Calculations on atomic P adsorbed on Si-terminated TaSi2(10-12) with rev-vdW-DF2 yield a shortest bond from adsorbate P to surface Si of 2.24 Å and a shortest bond from adsorbate P to surface Ta of 2.66 Å.
Calculations on PH2 on the mixed nickel/silicon-terminated NiSi (111) surface with rev-vdW-DF2 yield a shortest bond from adsorbate P to surface Si of 2.24 Å, a shortest bond from adsorbate P to surface Ni of 2.27 Å and a P-H bond length within the adsorbate of 1.42 Å.